First-principles data

formula; symmetry; functional; G [GPa]; tensile modulus [GPa]; Poisson ratio; calculated density [g/cc]; modulus of hydrostatic compression [GPa]; universal elastic anisotropy (A_U)
cubic Sc-V-Fe compound ScVFe4; F-43m, cubic; r²SCAN; 75.3; 189; 0.25; 6.41; 127; 0.22